First-principles data

Q: What does MACE-MPA-0 (machine-learned potential) give for VCr<sub>2</sub>Pt<sub>8</sub> (space group Immm)?
A: The heat of formation is -0.3 eV atom⁻¹.

Q: What does AM05 give for a neutral Ni vacancy (4-fold site) in CuNi<sub>5</sub>Te<sub>8</sub> (space group I-4m2) (28-atom cell)?
A: The density of states within about 0.4 eV of the Fermi energy is 0.627 states/eV per atom.

Task: estimate the GGA-PBEsol result for Y replacing Ti in geikielite (magnesium titanate) (1 in 8).
Answer: total magnetization of the cell 1 μB and maximum site-projected spin moment 0.111 μB

Task: estimate the HSE result for Pb replacing In in LaNi<sub>2</sub>In (space group Pmma) (1 in 8).
Answer: energy of substitution 0.2 eV

Task: estimate the PET-OMAD-S (machine-learned potential) result for YAl2In3Te6 (space group C2/m).
Answer: K<sub>0</sub> 36 GPa

Q: What does GGA-PBEsol give for Mo replacing Mg in chalcopyrite magnesium germanium arsenide (1 in 8)?
A: The energy of substitution is 2.8 eV.

Task: estimate the GGA-PBEsol result for vanadium replacing Nb in Zr<sub>3</sub>Nb<sub>2</sub>MoN<sub>6</sub> (space group P-6m2) (1 in 8).
Answer: density of states within about 0.4 eV of the Fermi energy 0.450 states/eV per atom

Q: What does WC give for CaMg<sub>3</sub>O<sub>4</sub> (space group Cmmm)?
A: The calculated largest spacing between adjacent energy levels near the Fermi level is 4.041 eV and the calculated ε(lowest unoccupied) − ε(highest occupied) is 4.041 eV.